Simulation summary

Ga substituting for Hf near the a-HfO2/a-In3GaZn2O8 interface, distance to interface 1 = 0.1 Å, in a-In3GaZn2O8, O coordination number 6 by TASK (remark: one site in one model; the glass itself may hold the carrier; involves a charge at which the stack's own anions bond to each other; the same calculation in HSE06 missed its lab check) => transition level above valence band of amorphous In3GaZn2O8 (+1/-1) 0.26 eV